First-principles data

* Ga_Zn-doped Zn2SnO4 (P4122) at 6.25% site fraction, 1.5×10²¹ Ga/cm³, periodic neutral impurity centers of point group 2, first coordination shell of 6 O, pristine r2SCAN lattice vectors, non-SOC calculation: HSE06 on r2SCAN geometries (remark: this method missed its lab check; another form is close in energy, and other methods may prefer it) optical effective mass along c (undoped host with as many electrons in rigid bands) 0.449 m_e, optical effective mass perpendicular to c (undoped host with as many electrons in rigid bands) 0.457 m_e
* InAlP2 (space group P-4m2) with 12.5% of the In atoms replaced by Zn (1.4×10²¹ cm⁻³), long-range-ordered alloy, regularly spaced neutral dopants, constrained to the pristine r2SCAN cell, no SO coupling: LAK on r2SCAN geometries (remark: the same calculation in HSE06 missed its lab check) optical effective mass along c (undoped host with as many holes in rigid bands) 0.758 m_e, optical effective mass perpendicular to c (undoped host with as many holes in rigid bands) 0.720 m_e